RPBE//rev-vdW-DF2 run on CH2CC* dissociation into CH2C* and C* on Ru(0001) (remark: not checked against measurements) finished: ΔE_rxn (species adsorbed separately) = -0.53 eV
r2SCAN+rVV10 run on clean Mo(110) surface, reaction Ta(NMe2)5 → Ta(NMe2)4* + NMe2* (Ta(NMe2)5 = pentakis(dimethylamido)tantalum), A = 1.12 nm² per cell (remark: not checked against measurements) finished: energy of the adsorbed products relative to the separated reactants, with surface annealing = -3.31 eV